First-principles data

[the RPA on formation and cohesion (on PBEsol's orbitals)] YPtIn [P-62m] (remark: from fcc In): RPA-calculated E_form = -1.08 eV per atom
[r2SCAN] NiMnF4 [I41md]: maximum on-site magnetic moment = 4.17 μ_B, μ_0M = 0.00 T, magnetic energy difference ΔE = E_other − E_FM (lowest-energy other order) = -44 meV per magnetic atom
[r2SCAN+rVV10] NaV2O4 [P2/c] (remark: the magnetic order is undecided): maximum on-site magnetic moment = 1.17 μ_B, μ_0M = 0.43 T, magnitude of the spin polarization at the Fermi level = 100 %, magnetic energy difference ΔE = E_other − E_FM (lowest-energy other order) = 0.0 meV per magnetic atom
[r2SCAN] Tl4PbO3 [R3m]: crystal density = 9.68 g cm⁻³, ΔE vs. competing phases = 82 meV/atom
[r2SCAN] Eu2AlVO6 [Fm-3m]: crystal density = 7.32 g cm⁻³, cohesion energy = 6.17 eV per atom, N(E_F) = 0.97 per eV per atom
[r2SCAN] ReCoP [Pnma], spin-paired calculation: crystal density = 13.13 g cm⁻³, cohesion energy = 5.50 eV per atom, N(E_F) = 0.85 per eV per atom
[r2SCAN+rVV10] LaTiI6 [R3] (remark: the magnetic order is undecided): net spin moment = 0.12 μB per atom
[r2SCAN] Li2Th5Sb4O6 [P4mm]: net spin moment = 0.00 μB per atom